DFT results

## RbScMo2O8 in P-3m1
a photodiode's simulation (drift-diffusion, with HSE06's gap and AMSET on r2SCAN's bands) results
photodetector bandwidth: 0.90 GHz
bandwidth-efficiency product: 0.90 GHz
saturation current density J_sat: 60.3 A/cm²
quantum efficiency at a wavelength of 193 nm: 100 %

## MoZn7 in Fm-3m
r2SCAN results
spectral bandwidth of optical hyperbolicity: 0.00 eV
metric chroma (C*): 8
L*: 76
a* (CIE 1976 L*a*b*): -1
b* value: -8
lowest plasma energy ħω_p over all polarisations: 4.39 eV